indium phosphide (InP), defect pair of phosphorus-site oxygen and indium-site silicon (O_P–Si_In), net charge +1, electron spin 1/2, roughly Cs local symmetry; hybrid DFT (HSE06) (remark: this charge is never the stable one); total net spin on indium atoms: 0.57 electrons; total net spin on oxygen atoms: 0.09 electrons; total net spin on phosphorus atoms: 0.33 electrons; total net spin on silicon atoms: 0.01 electrons